MnCoFe2 (P4/mmm) (superlattice period 3 + 3) was studied in PBEsol+DMFT, where its largest paramagnetic-state d-shell local moment at long times equals 2.248 Bohr magnetons and its largest equal-time local magnetic moment of any d shell equals 2.690 Bohr magnetons.
Within PBEsol+DMFT, MnCo2Sn (P4/mmm) is found to have a largest paramagnetic-state d-shell local moment at long times of 3.525 Bohr magnetons and a largest equal-time local magnetic moment of any d shell of 3.677 Bohr magnetons.
Within PBEsol+DMFT, NbPd (P4/nmm) is found to have a largest paramagnetic-state d-shell local moment at long times of 0.147 Bohr magnetons, a largest equal-time local magnetic moment of any d shell of 1.760 Bohr magnetons and a m*/m_band of 1.132.
Within PBEsol+DMFT, WC-type molybdenum monocarbide is found to have a largest paramagnetic-state d-shell local moment at long times of 0.051 Bohr magnetons, a largest equal-time local magnetic moment of any d shell of 1.704 Bohr magnetons and a m*/m_band of 1.061.
TiNbCo4 (F-43m) (superlattice period 1 + 1) was studied in PBEsol+DMFT, where its largest paramagnetic-state d-shell local moment at long times equals 0.275 Bohr magnetons, its largest equal-time local magnetic moment of any d shell equals 1.770 Bohr magnetons and its m*/m_band equals 1.431.
Within PBEsol+DMFT, InCrFBrCl (Pmmm) (1 + 1 superlattice) is found to have a largest paramagnetic-state d-shell local moment at long times of 3.912 Bohr magnetons and a largest equal-time local magnetic moment of any d shell of 3.948 Bohr magnetons.
TiMnCoGa (F-43m) was studied in PBEsol+DMFT, where its largest paramagnetic-state d-shell local moment at long times equals 1.259 Bohr magnetons, its largest equal-time local magnetic moment of any d shell equals 2.182 Bohr magnetons and its m*/m_band equals 1.951.
A sheet of Mn2SSe2 (two layers, turned 180°, Se over Se) was studied in PBEsol+DMFT, where its largest paramagnetic-state d-shell local moment at long times equals 3.811 Bohr magnetons and its largest equal-time local magnetic moment of any d shell equals 3.953 Bohr magnetons.